Calculated properties

Formula  Symmetry  Case  Functional  Result
LiVO2  C2/m  -  r2SCAN+U  volume per atom 9 Å³/atom
Ag8Al15Cu8ReS32  #81  -  r2SCANh  net spin moment 0.0 μB per atom
In3Rh7  #12  -  DFT-r2SCAN  heat of formation -0.2 eV atom⁻¹
Ga2Se5  #12  -  DFT-r2SCAN  energy separation to the next band at the valence band maximum 0.49 eV
Be10Mg3N8  #164  -  DFT-r2SCAN  mass density 2.87 g/cc; cohesion energy 4.90 eV atom⁻¹
Mo2Te3Se  R3m  -  the study of doping limits (r2SCAN+rVV10, against HSE06's band edges)  n-type dopability limit below the conduction-band minimum (CBM) -1.67 eV
Hf2Ta4Rh7Sb6As  P1  -  DFT-r2SCAN  heat of formation -0.7 eV atom⁻¹
wurtz-stannite Cu2HgS4Si  -  -  DD-RSH-CAM with spin-orbit coupling  calculated lowest direct band-to-band transition energy minus band gap in DD-RSH-CAM 0.02 eV
Ca3O4V  #221  -  r2SCAN+U  heat of formation -2.9 eV atom⁻¹
Mg16O48Ti15W  #1  nonmagnetic calculation  DFT-r2SCAN  volume per atom 10 Å³/atom
rhombohedral AlF3  -  (10-10) surface plane  DFT-r2SCAN  surface energy σ 1.1 J/m²
Al3Sc2W  #212  (331) surface plane  DFT-r2SCAN  surface energy σ 1.8 J/m²
Hf4ZrN5  I4/m  -  DFT-r2SCAN  bulk elastic modulus 278 GPa
Lu3Pd  #62  (021) surface plane  r2SCAN+rVV10  surface energy σ 1.4 J/m²
Sc5ZrN4  P-3m1  (0001) surface  r2SCAN+rVV10  surface energy σ 2.0 J/m²
BiTaO4  P-1  (010) surface  DFT-r2SCAN  surface energy σ 0.7 J/m²